Calculations on CdCu2SiSe3Te (#8) with PBEsol+U yield a directional harmonic mean hole mass ⟨1/mh*⟩⁻¹ of 0.255 mₑ.

Calculations on Mo8W2Nb (#12) with DFT-r2SCAN yield a mean density of states in a window of roughly ±0.4 eV centred on EF of 0.521 states/eV per atom.